Computed values

Q: What does r²SCAN give for the P vacancy in zinc blende InP (space group #216) (charge -1, atom: In with 4 P at 2.55 to 2.58 Å, 5.0 Å from the defect) (remark: the vacancy's electrons may be shared out unevenly)?
A: The In Bader charge q (ground state) is 0.81 e and the In Bader charge variation ΔQ with respect to the perfect lattice is -0.01 e.